Mo₂W₂Se₇Te in P3m1, No. 156 (+1% (0001) biaxial strain) was studied in PBE+D3(BJ), where its lattice parameter a equals 3.338 Å, its cell parameter along the c axis equals 25.67 Å, its mass per unit volume equals 8.311 g/cc, its average nearest-neighbor distance ⟨d_NN⟩ equals 2.555 Å, its shortest bond length from W to its first coordination sphere equals 2.546 Å and its largest W–ligand distance in the first coordination shell equals 2.548 Å.
Nb₂Ti₃N₅ in R3̄m, No. 166 (-1.2% (101̄0) biaxial strain) was studied in DFT-PBE, where its lattice parameter a equals 3.053 Å, its cell parameter along the c axis equals 37.30 Å, its mass per unit volume equals 6.681 g/cc, its average nearest-neighbor distance ⟨d_NN⟩ equals 2.134 Å, its shortest bond length from Nb to its first coordination sphere equals 2.184 Å and its largest Nb–ligand distance in the first coordination shell equals 2.197 Å.